Simulation summary

quartz-type germanium oxide, pair made of a vacancy on the Ge sublattice and a Hf substitutional on Ge, charge -1, spin 1/2, about C1 symmetry, nucleus: O with 1 Ge at 1.70 Å and 1 Hf at 2.02 Å, part of the defect, 3.42 Å from the atom with the most spin
functional: DD-PBE0 on HSE06 geometries
¹⁷O isotropic hyperfine coupling constant: 0.03 MHz
axial component of the ¹⁷O hyperfine tensor, (A∥ − A<sub>iso</sub>)/2: -0.21 MHz
¹⁷O C<sub>Q</sub>: -6.58 MHz
local spin population from Voronoi analysis: 0.000 electrons